Formula	Symmetry	System	Method	Remark	Result
Si0.5Ge0.5(100)-(2×1), with one Cl on each dimer atom	-	etch step (*Si)SiCl3 → *SiCl + SiCl2(g) (SiCl2 leaving; once the site has reacted with 2 Cl2), at the Si that starts bonded to Cl at 2.05, Cl at 2.05, Cl at 2.06 and Si at 2.46 Å, whose 2.06 Å bond breaks, whose 2.46 Å bond breaks, 1.22 nm² cell	rev-vdW-DF2//r²SCAN+rVV10	r2SCAN+rVV10 missed its lab check on desorption; includes the strain of a crowded layer; may include the relief of strain in an etched pit; one random arrangement of the alloy	reaction energy E_rxn with the separated products as the final state 0.92 eV; energy required to desorb the volatile reaction product 0.38 eV
Al(CH3)3* dissociation to Al(CH3)2* + CH3* on Sc-precovered Al3Sc(111) (Al/Sc termination, 10.3 Sc adatoms nm⁻²)	-	1.16 nm² cell	harmonic transition-state theory on optB88-vdW//rev-vdW-DF2	the same calculation in rev-vdW-DF2 missed its lab check on clean surfaces' barriers; the barrier may be too high, as the path starts above the reactants' lowest state	log10 of the reverse rate constant in s⁻¹ at 300 °C, per site at unit coverages 6.8
cobalt disilicide (CoSi2)	#225	vacancy-mediated migration of Ir, on Co's site, paired with a vacancy of Co, rich limits set by the pure elements or spontaneous vacancies, ignoring other compounds	RPBE on r²SCAN geometries	the same calculation in r2SCAN missed its lab check; an upper bound; diffusion in real samples may be far faster	Q with thermal equilibrium vacancies (Co-rich limit) 4.24 eV; Q with thermal equilibrium vacancies (Si-rich limit) 3.00 eV
gaseous TiCl2(OtBu)	-	name: (tert-butoxo)dichlorotitanium	binary-encounter-Bethe (BEB) theory on G0W0 levels//ωB97X-D3(BJ)	not checked against measurements	peak electron-impact total ionization cross section (TICS) 23.3 Å²; E(σ_max) for electron-impact ionization 75 eV
low-cristobalite SiO2(101) (single-silanol coverage: 4.9 nm⁻²)	-	band of the rock of CH2 bonded to C and N (mixed with the skeletal bend at CH2 bonded to two C; the 4th highest in wavenumber of 4 such; one mode per cell) at the reacting site after the step O-H* + SiMe3(NC4H8) → O-SiMe2(NC4H8)* + CH4, 1.6 nm² cell	r²SCAN+rVV10	such values missed their lab check in r2SCAN+rVV10; the product may have lower forms	harmonic normal-mode frequency 647 cm-1; harmonic frequency with H replaced by D 536 cm-1
HZO (HfZrO4)	#7	Zn(Hf) center, polar orthorhombic phase, Hf and Zr in alternate (001) planes, charge -1, spin 1/2, about C1 symmetry, nucleus: O with 1 Zn at 2.09 Å, 1 Hf at 2.26 Å and 1 Zr at 2.28 Å, with the most spin	PBEsol on HSE06 geometries	this charge is never the stable one	a_iso(¹⁷O) -24.1 MHz; anisotropic ¹⁷O hyperfine coupling constant b (A∥ = a + 2b) -87.1 MHz; nuclear quadrupole coupling constant of ¹⁷O -8.81 MHz; Voronoi spin population of the atom 0.592 electrons
bare (111)-oriented aluminum surface	-	ordered monolayer of the carboxylic acid C13H23F3O2 (R-COOH → RCOO* + ½ H2, R = 12,12,12-trifluorododecyl), 3.63 molecules per nm², 1 per cell	optB88-vdW on rev-vdW-DF2 geometries	not checked against measurements; noisy by about 0.05 eV	WF of the uncoated surface 4.23 eV
amorphous In-Zn oxide (In:Zn = 5:1)	-	Zn atom (bonded to 4 O; 3.96 Å from the defect) at an O vacancy (charge +2; the missing O was bonded to 3 In; nearest metals In at 2.2 Å, In at 2.4 Å, In at 2.7 Å, Zn at 2.9 Å and In at 3.4 Å)	HSE06 on r²SCAN geometries	such values missed their lab check; a learned potential made the glass	⁶⁷Zn quadrupolar coupling constant C_Q 21.0 MHz